Computed values

KCsF2 [R-3m], using the CsAgF2 cell parameters
functional: LDA
mean electron effective mass: 0.58 m_e

2H-SiC [P63mc], +2.25% shear strain between [1-100] and [0001]
functional: BLYP
mean electron effective mass: 0.39 m_e
measured: unstrained SiC (6H, P63mc): electron mass = 0.69 m_e

Li2H2SeO5 [P21]
functional: SCAN
mean electron effective mass: 0.75 m_e

WMgSr2O6 [I4/m]
functional: r²SCAN
mean electron effective mass: 1.20 m_e

YSc4GaN6 [C2]
functional: revPBE
remark: doubtful
mean electron effective mass: 0.30 m_e

AlScO3 [R32], uniaxially strained by -2.4% along [0001]
functional: PBE
remark: doubtful
mean electron effective mass: 1.24 m_e

Mg4HfSiO8 [F-43m]
functional: LDA
mean electron effective mass: 0.39 m_e

BiMgSbSe4 [C2/m], ε = +2% along [100], all other strain components zero
functional: PBEsol
remark: doubtful: the differences between the cells may be largely numerical noise or rounding
mean electron effective mass: 0.27 m_e